DFT results

At the r2SCAN meta-GGA level, ordered YGe₀.₅Si₀.₅ (Amm2) shows an E_form of -0.9 eV per atom. At the r2SCAN meta-GGA level, Na2Y2O(BO3)2 (P21/c) shows an E_form of -3.0 eV per atom. At the r2SCAN meta-GGA level, YMoMnSi2 (I-4m2) shows an E_form of -0.6 eV per atom. At the r²SCAN+rVV10 level, C₁₃H₁₂S₂ (P2₁2₁2) shows an E_form of 0.0 eV per atom. According to r2SCAN meta-GGA, CaZrAu₂Ga₂ (P-6m2) has an E_form of -0.7 eV per atom. According to r2SCAN meta-GGA, PdAsSe (Pca2₁) has an E_form of -0.4 eV per atom. At the r²SCAN+rVV10 level, Tl₃YBi₂Te₆ (C2/m) shows an E_form of -0.6 eV per atom.